ordered Mg0.5Hg0.5Te (Aem2) by DFT-LDA => formation energy per atom -0.47 eV/atom
RuPtAl2 (Fmm2) by DFT (PBEsol) => formation energy per atom -0.90 eV/atom
Al2B5N4As3 (R3m) by r²SCAN+rVV10 => formation energy per atom -0.31 eV/atom
CoNiB2 (Pmc21) by HSE06 hybrid DFT (remark: doubtful: it includes the strain energy of another functional's geometry) => formation energy per atom -0.13 eV/atom
Ba2CuP2 (Cmc21) by r2SCAN meta-GGA => formation energy per atom -0.91 eV/atom
ordered In0.25Ga0.75As0.25Sb0.75 (Amm2) by r2SCAN meta-GGA => formation energy per atom -0.26 eV/atom
Pb2CoSbO6 (Fm-3m) by WC (remark: doubtful: it includes the strain energy of another functional's geometry) => formation energy per atom -1.16 eV/atom
Nb2Ir2GaBi (I-42d) by DFT-LDA => formation energy per atom -0.34 eV/atom
CuAgGa2S3Te (Cm) by MACE-MPA-0+D3(BJ) (machine-learned potential) => formation energy per atom -0.46 eV/atom
Zr6AlGa2N3 (C2/m) by r²SCAN+SOC (remark: doubtful: it includes the strain energy of another functional's geometry) => formation energy per atom -1.20 eV/atom
ScGaH4F2 (I4/mmm) by SevenNet-0 (machine-learned potential) => formation energy per atom -1.06 eV/atom
ordered ZnSe0.5Te0.5 (R3m), R3m ordering, 38% unlike pairs by PET-OMat-S (machine-learned potential) => formation energy per atom -0.57 eV/atom
Hf4CO2N (P4/mmm) by r2SCAN meta-GGA => formation energy per atom -1.99 eV/atom
Cu2HgTiSeTe3 (Cm) by r2SCAN meta-GGA => formation energy per atom -0.38 eV/atom
Nb2RuIrO8 (Imm2) by DFT (PBEsol) => formation energy per atom -1.94 eV/atom
ordered Rb2Cd0.5Zn0.5Sn (C2/m) by optB86b-vdW (remark: doubtful: it includes the strain energy of another functional's geometry) => formation energy per atom -0.23 eV/atom